diffusion of the O vacancy along the (100) twin boundary in monoclinic HfO2 (charge 0) was studied in PBEsol (remark: the same calculation in r2SCAN missed its lab check; not relaxed in its magnetic state), where its segregation energy from the same defect in bulk HfO2 (negative if bound) equals 0.03 eV.